Calculated properties

isolated neutral Ge–I atom pair, lowest electronic state found, positive when I carries the partial positive charge
functional: scalar-relativistic r2SCAN
dipole moment (0.3 Å apart): -3.34 D
dipole moment (0.35 Å apart): -0.80 D
dipole moment (0.4 Å apart): -0.60 D
dipole moment (0.45 Å apart): -0.67 D
dipole moment (0.5 Å apart): -2.60 D
dipole moment (0.6 Å apart): -0.67 D

bare Mo(110), reaction iPrOH → C3H7O* + H* (by C-H scission; iPrOH = isopropanol), 1.12 nm² cell, gas at 10 Pa
functional: transition-state theory on optB88-vdW//r2SCAN+rVV10
remark: r2SCAN+rVV10 missed its lab check on sticking probabilities; with estimated vibrations
log10 of the rate constant of the reaction from the adsorbed state in s⁻¹ (250 °C): 7.0

isolated neutral Tc–Tl atom pair, best candidate found for the electronic ground state
functional: scalar-relativistic r2SCAN
energy of the next electron configuration found above the lowest (1.6 Å apart): 0.86 eV
energy of the next electron configuration found above the lowest (1.8 Å apart): 0.50 eV
energy of the next electron configuration found above the lowest (2.2 Å apart): 0.73 eV
energy of the next electron configuration found above the lowest (2.4 Å apart): 0.28 eV

methylated a-SiO₂ (SiOCH model) with 2.8 Si-CH₃ and 1.4 OH per nm², reaction O-H* + Ru(EtCp)2 → O-Ru(EtCp)* + EtCpH (Ru(EtCp)2 = bis(ethylcyclopentadienyl)ruthenium) at a full inhibitor layer of 1,3-dimethylimidazol-2-ylidene (bound by IMe + H* → C5H9N2*; 0.7 per nm²), simulation cell cross-section 1.45 nm²
functional: r2SCAN+rVV10
remark: not checked against measurements; one patch of a glass that a learned potential made; the slab may have a lower form
transition-state energy (relative to the separated reactants): 1.39 eV
activation barrier (from the adsorbed state): 2.29 eV
shift of the transition-state energy by the inhibitor (inhibited less uninhibited surface, each at its best site): 0.20 eV
reaction energy (from the separated reactants to the adsorbed products): 0.47 eV
reaction energy (from the separated reactants to the separated products): 2.13 eV

β-Si3N4(0001) with 6.0 Cl and 6.0 NH per nm², reaction aniline → NHPh* + H* (by N-H scission, opening one of the surface's Si-N bonds), 1.50 nm² cell, gas at 10 Pa
functional: transition-state theory on rev-vdW-DF2//r2SCAN+rVV10
remark: this method missed its lab check on sticking probabilities; a higher saddle may lie on the way; the product can fall back, so it assumes a further step that takes 1 s; with estimated vibrations
log10 of the net rate per site in s⁻¹, ignoring competing reactions (150 °C): -30.3
log10 of the net rate per site in s⁻¹, ignoring competing reactions (250 °C): -25.1
log10 of the net rate per site in s⁻¹, ignoring competing reactions (350 °C): -23.2
log10 of the net rate per site in s⁻¹, ignoring competing reactions (450 °C): -22.1

m-hafnia, point defect Ba_Hf, using elemental reference phases for the atomic chemical potentials
functional: r2SCAN with HSE06 band edges
remark: not converged with the cell's size; not checked against measurements
formation energy with Fermi level in mid gap: 6.66 eV
most stable charge with Fermi level in mid gap: -2 e

bare, unpassivated (110) NiAl, surface Al atom (bonded to 6 Ni and 4 Al, and to Cl of the adsorbate; level with the adsorbate-free surface's top heavy atom) beside reacted SiHCl3 (split into Cl2HSi (on Ni) and Cl (on Al and Ni)), surface concentration Γ = 1.08 nm⁻²
functional: PBEsol ΔSCF on r2SCAN+rVV10 geometries
remark: its lab check passed, but had no case like this; its calibration, in a metal, may not carry over; other products may be lower
core-level Al 2p3/2 binding energy (from the Fermi level, calibrated to one measured line): 72.95 eV

Ru(0001)-(1×1)-H with H in all fcc hollows, surface Ru atom (bonded to 2 H and 9 Ru, and to N of the adsorbate; 0.1 Å above the adsorbate-free surface's top heavy atom; one of 3 alike) beside adsorbed atomic N, surface concentration Γ = 0.99 nm⁻²
functional: r2SCAN+rVV10
remark: at best metastable, as a reacted form is lower; a bond of the surface opens
shortest bond length Ru-H: 1.86 Å
longest bond length Ru-H: 1.87 Å
shortest bond length Ru-Ru: 2.61 Å
longest bond length Ru-Ru: 2.75 Å
bond length Ru-N (to the adsorbate): 1.95 Å